Compound & Symmetry & System & Functional & Result \\
\hline
CdHgZnS3 & P21 & (100) surface, 6.0 Å film & DFT-LDA & ionization energy 5.98 eV \\
Zr-Ag compound Zr$_3$Ag$_5$ & P4/mmm, no. 123 & - & GGA-PBEsol & volume 18.7 Å³/atom \\
AlB$_2$N$_3$ & P6$_3$mc, no. 186 & substitutional Si impurity at the Al site, 25% Si & TASK & calculated widest gap near the Fermi level 1.984 eV; calculated gap between filled and empty levels 0.539 eV \\
Ni-Pt-Pd-Al compound Ni$_3$Pt$_5$Pd$_6$Al$_2$ & C2, no. 5 & - & r²SCAN & formation energy -0.34 eV/atom \\
Y-Sc-Zn-In compound YScZnIn & F-43m, no. 216 & (110) surface plane, 10.0 Å film & r²SCAN & surface energy 1.13 J/m2 \\
LiMg2Ni3H9 & P-3m1 & - & HSE & calculated band gap 0.00 eV \\
YLuNi2In4 & Amm2 & - & r²SCAN & calculated band gap 0.00 eV \\
Ba$_2$ZnPAs & P2$_1$/m, no. 11 & - & r²SCAN & hole mass (harmonic mean over directions) 0.253 m_e \\